DFT results

monoclinic SnMoSe2S2 (No. 6) | MACE-MPA-0 (machine-learned potential) (remark: doubtful: it includes the strain energy of another functional's geometry) | enthalpy of mixing ΔH_mix from the P21/m end members SnMoSe4 and SnMoS4 7.882 meV atom⁻¹